Calculated properties

Eu2I3Br [P21/m] by r2SCAN+rVV10 -> mean atomic volume 34.4 Å³ per atom
K2O2 [Immm] by G0W0 with the Bethe-Salpeter equation (from r2SCAN) -> G0W0-BSE energy of the first direct exciton 3.51 eV, theoretical exciton binding energy included in the optical gap 1.92 eV
Pb2LaSbO6 [R3] by HSE06 -> enthalpy of formation -1.80 eV atom⁻¹
(100)-oriented rock-salt YS surface by PBE -> work function 2.42 eV
Al3MoO6 [R3] by r2SCAN+U -> theoretical minimum direct band gap 4.55 eV
BeFe2(SO4)F4 [Amm2] by r2SCAN+U -> mean atomic volume 11.6 Å³ per atom
NaPd2H2 [P-3m1], temperature: 300 by PET-MAD, anharmonic (SCPH), static frequency at 300 K (on a structure that the potential relaxed and DFT didn't) -> static frequency of the lowest Γ-point optical phonon at room temperature from SCPH with a machine-learned potential 53 cm-1
CsTlIn2Te4 [I422] by r²SCAN -> enthalpy of formation -0.70 eV atom⁻¹
K2CdO2 [Pbcn] by r²SCAN -> theoretical energy gap 1.83 eV
CsNa3SiO4 [C2/c] by r²SCAN -> theoretical minimum direct band gap 4.42 eV
NaLuSe2 [R-3m] by r2SCAN+rVV10 -> enthalpy of formation -1.93 eV atom⁻¹
CsKSrSn4 [R3m] by PBE -> mean atomic volume 38.9 Å³ per atom
K3NdIr2O9 [P-3m1] by HSE06 (remark: 4f levels left out) -> electronic band gap at the HSE06 level 1.70 eV
VIBr [Pna21] by r²SCAN -> enthalpy of formation -0.97 eV atom⁻¹
BeB2 [P6/mmm] by r²SCAN -> magnetic moment 0.00 μB/atom
MnF4 [P-421m] by r2SCAN+U -> ρ 3.70 g/cm³, formation energy ΔE_cp relative to the most competing phases 15 meV atom⁻¹
Be2As2O7 [Imm2] by HSE06 -> theoretical minimum direct band gap 3.65 eV
BaCo2O4 [I-4] by r2SCAN+U -> largest site-resolved magnetic moment 2.74 μ_B, spontaneous magnetization 0.00 T
Os2SbAsTe2 [P21] by r²SCAN -> enthalpy of formation -0.17 eV atom⁻¹
Y(OH)Se [P63mc] by r2SCAN+rVV10 -> mean atomic volume 16.0 Å³ per atom
SrNi4Sn2 [I4/mcm] by r²SCAN -> mean atomic volume 16.9 Å³ per atom
Ca2Pd2In [C2/c] by r²SCAN -> magnetic moment 0.00 μB/atom
Ba3Sc2O5Cl2 [I4/mmm] by HSE06 -> theoretical energy gap 5.19 eV
CsThPaSe5 [Amm2] by r2SCAN+rVV10 -> ρ 5.97 g/cm³, cohesive energy (E_coh) 5.10 eV atom⁻¹
PbO [P4/nmm] by rev-vdW-DF2 -> enthalpy of formation -1.19 eV atom⁻¹ [experiment: formation enthalpy = -219 kJ/mol (litharge, 298 K)]
MnO(OH) [Pna21] by r2SCAN+rVV10 -> theoretical energy gap 0.07 eV
Ni3Si2O5(OH)4 [P31m] by r2SCAN+rVV10 (remark: the magnetic order is undecided) -> largest site-resolved magnetic moment 1.66 μ_B, spontaneous magnetization 0.40 T, energy of the lowest non-ferromagnetic order relative to the ferromagnetic state 0.0 meV per magnetic atom
BaHfS3 [Pnma] by G₀W₀@r2SCAN -> offset of the lowest direct bandgap above the fundamental bandgap in one-shot GW before excitonic corrections 0.00 eV
RbBeSiF7 [P3m1] by r2SCAN0 -> theoretical energy gap 10.17 eV
C14 ReBe2 by PBE -> magnetic moment 0.00 μB/atom
LaCoSn2 [Cmcm] by r²SCAN -> bulk modulus B 85 GPa
Nb2AlC MAX phase, compare: mixture by PBE -> PBE-optimized volume 14.67 Å³ per atom, PBE formation energy -0.543 eV atom⁻¹